First-principles data

We ran Stillinger-Weber (force field) on Cd8SSeTe6 (space group Pmm2) and found that its compression modulus is 45 GPa.

We ran PBE on the (010) face of FeB-type zirconium monogermanide (5.9 Å film) and found that its mean distance to the closest neighbouring atom is 2.649 Å, its separation of the film's two opposite outermost atomic planes is 4.213 Å and its minimum atomic pair distance r_min is 2.574 Å.

We ran r2SCAN on the (001) face of silicon (12.2 Å film, hydrogen-capped) and found that its ionization potential (IP) is 5.14 eV.

When a phosphorus atom occupying a sulfur lattice site in In2Ga2SSe3 (space group P3m1, trigonal) (1 in 4) is calculated with revPBE+D3 (remark: doubtful: it includes the strain energy of another functional's geometry), the substitutional energy is 1.30 eV.

When Ti2SO (space group Imm2, orthorhombic) is calculated with PBE, the mean atomic volume is 12.7 Å3/atom.

When W substituting for Ta in TaRuSb (space group F-43m) (1 in 8) is calculated with r2SCAN (remark: doubtful: it includes the strain energy of another functional's geometry), the substitutional energy is 2.13 eV.

When the (11-20) face of YNaOS (space group P3m1, trigonal) (6.4 Å film) is calculated with PBE, the electron affinity (EA) is 2.09 eV.

We ran revTPSS on a sheet of In3Ga3Se4Te2 (space group Cm) (1 layer) and found that its electron affinity (EA) is 3.98 eV.

When the (11-20) surface of Ga2InAsSb2 (space group P3m1) (4.3 Å film) is calculated with PBEsol, the surface energy is 0.39 J m⁻².

When rutile germanium dioxide is calculated with r2SCAN, the calculated band-gap energy is 2.28 eV. Measurements on it find a band gap of 4.68 eV (rutile).

We ran PBE on Mg3Hg3Se5S (space group Cm, monoclinic) and found that its ρ is 5.422 g/cc, its mean distance to the closest neighbouring atom is 2.580 Å, its cell parameter a is 7.480 Å, its b lattice parameter is 12.96 Å, its c lattice constant is 7.392 Å and its conventional unit cell angle β is 109.7 degrees.

We ran PET-OMat-S (machine-learned potential) on Cd4TeS3 (space group Pm-3m, cubic) and found that its mean atomic volume is 23.1 Å3/atom.

When zinc-blende GaP (space group F-43m) is calculated with r2SCAN, the calculated band-gap energy is 1.90 eV. In the lab, it shows a band gap of 2.26 eV (zinc blende, indirect).

We ran HSE06@PBE on the (001) surface of Cs3HF2 (space group Immm) (19.2 Å film) and found that its calculated band-gap energy is 3.00 eV.

When a sheet of In2SeS (space group R3m) (2 layers) is calculated with PBE+D3(BJ), the mean distance to the closest neighbouring atom is 2.593 Å, the distance between the outermost atomic planes is 13.48 Å and the average interlayer spacing is 8.206 Å.

When the (11-20) face of In2AlSb3 (space group P3m1, trigonal) (4.5 Å film) is calculated with PBE0@PBE, the electron affinity (EA) is 3.13 eV.

We ran HSE06 on a 2D slab of Si3H (with F for the outermost H) and found that its electron affinity (EA) is 5.71 eV.

When a mercury atom occupying a gallium lattice site in a sheet of InGaTe2 (1 in 9) is calculated with PBEsol, the cell parameter a is 4.201 Å, the distance between the outermost atomic planes is 5.283 Å, the average nearest-neighbor distance at the 4-coordinate dopant site is 2.801 Å and the relative change in area per atom is 1.683 %.

We ran LDA on the (10-10) surface of α-MnTe (space group P63/mmc) (3.7 Å film) (remark: not the ground state) and found that its DOS within ~0.2 eV of EF is 0.861 states/eV per atom, its spin polarization near the Fermi level is 6.82 % and its largest single-site spin moment (m_max) is 4.127 Bohr magnetons.

We ran LDA on a neutral selenium self-interstitial in 2H-molybdenum diselenide (24-atom cell) and found that its calculated HOMO-LUMO gap is 0.000 eV.

When the (11-20) surface of MgZnO2 (space group P3m1) (4.9 Å film) is calculated with rigid-ion Morse (force field), the surface energy is 1.27 J m⁻².

When the (001) face of Sn3Ge (space group C2/c, monoclinic) (7.9 Å film) is calculated with WC, the calculated band-gap energy is 0.00 eV.

When Ta3Cu (space group Pm-3m, cubic) is calculated with PBEsol, the formation energy per atom is 0.16 eV per atom.

We ran r2SCAN on WRe2O9 (space group P4/mmm, tetragonal) and found that its cell parameter a is 3.779 Å and its c lattice constant is 11.34 Å.

When WMoSe4 (space group C2/m, monoclinic) is calculated with PBE+D3(BJ), the average interlayer spacing is 6.368 Å.

We ran PBEsol on a neutral tellurium antisite on the bismuth site in a sheet of BiSbTe3 (20-atom cell) and found that its distance between the outermost atomic planes is 7.541 Å, its average outward displacement of the defect's nearest neighbors is 0.024 Å and its max. displacement of host atoms is 0.454 Å.

We ran LDA on a neutral aluminum antisite on the gallium site (site 1 of 2) in InGa2AlO6 (space group R3, rhombohedral) (40-atom cell, from the pure elements) (remark: doubtful: it includes the strain energy of another functional's geometry) and found that its formation energy is -2.76 eV.

When a 2D slab of ZrTiTe4 (space group P2/m, monoclinic) (2 layers) is calculated with LDA (remark: doubtful), the DOS within ~0.2 eV of EF is 0.355 states/eV per atom.

When a sheet of Bi3SbTe6 (space group Cm) (1 layer) is calculated with HSE06@PBE, the calculated band-gap energy is 1.30 eV.

When a tin atom occupying an aluminum lattice site in GaAl (space group R-3m, rhombohedral) (1 in 16) is calculated with r2SCAN (remark: doubtful: it includes the strain energy of another functional's geometry), the substitutional energy is 0.85 eV.

When HfZrO4 (space group Cmmm) is calculated with PBE, the cell parameter a is 6.896 Å, the b lattice parameter is 6.911 Å, the c lattice constant is 3.245 Å, the ρ is 7.166 g/cc, the mean distance to the closest neighbouring atom is 2.100 Å and the minimum atomic pair distance r_min is 2.096 Å.

We ran r2SCAN on a 2D slab of MoSTe (remark: doubtful) and found that its ionization potential (IP) is 6.01 eV.